Computed values

r2SCAN run on amorphous In-Ga-Zn-O (In:Ga:Zn = 4:2:3), O atom (neighbours Ga at 1.93 Å (which has 4 O), Zn at 1.94 Å (3 O), Zn at 2.00 Å (4 O), Zn at 2.16 Å (4 O); 2.61 Å from the defect) at an O vacancy (charge +2; the missing O was bonded to 2 In and 2 Zn; nearest metals Zn at 2.3 Å, In at 2.5 Å, Zn at 2.6 Å, In at 3.1 Å and In at 3.3 Å) (remark: not checked against measurements; a learned potential made the glass; without the cell's charged background, about 0.2 eV higher per unit of positive charge; with the core hole its sign may differ) finished: O 1s binding energy shift in the initial-state approximation, relative to the O mean in the pristine film = 0.63 eV, initial-state O 1s core-level binding energy shift relative to the same atom in the defect-free structure = 0.50 eV